| crystal | symmetry | case | method | total spin population on the Ir atoms [electrons] | total spin population on the O atoms [electrons] | total spin population on the Si atoms [electrons] |
|---|---|---|---|---|---|---|
| alpha-quartz silicon dioxide | P3$_{2}$21, #154 | Ir interstitial, q = 0, S = 1/2, approximately C1 symmetry | DFT-HSE06 | 0.89 | 0.13 | -0.01 |